a-SiO2 with an OH site density of 4.1 sites/nm², reaction O-H* + HfCp2Me2 → O-Hf(C5H5)2Me* + CH4 (HfCp2Me2 = bis(cyclopentadienyl)dimethylhafnium) at a full inhibitor layer of bis(dimethylamino)dimethylsilane (bound by SiMe2(NMe2)2 + H* → SiC4H12N* + C2H7N; 2.1 per nm²), 1.45 nm² periodic slab model by r2SCAN+rVV10 (remark: one patch of a glass that a learned potential made; the slab has a lower form) -> H–C distance between the reacting atoms in the transition state 1.46 Å, Hf–O distance between the reacting atoms in the transition state 2.59 Å, O–H distance between the reacting atoms in the transition state 1.13 Å, Hf–C distance between the reacting atoms in the transition state 2.49 Å